Computed values

Compound; Symmetry; Case; Functional; Calculated bandgap energy [eV]
Zn3Mg; P63/mmc; -; PBEsol+SOC; 0.00
Zn2HgSTe2; Imm2; at the lattice parameters of Cd2HgSTe2; LDA; 0.00
Cu5In; C2/m; under biaxial strain of -1.5% in the (001) plane; LDA; 0.00
NaAlPH; P63mc; under 7.5 GPa pressure; AK13; 3.59